{"formula": "Rb2LiGaF6", "sg": "R-3m", "xc": "r²SCAN", "magnetic moment [Bohr magnetons per atom]": 0.0}
{"formula": "Cs2P3", "sg": "Fmmm", "xc": "r2SCAN+rVV10", "magnetic moment [Bohr magnetons per atom]": 0.0}
{"formula": "Nb2MoSi2", "sg": "P4/mbm", "xc": "r²SCAN", "magnetic moment [Bohr magnetons per atom]": 0.0}
{"formula": "monoclinic barium calcium lanthanum antimonide (Ba2CaLaSb3)", "sg": "Cc", "xc": "r2SCAN+rVV10", "magnetic moment [Bohr magnetons per atom]": 0.0}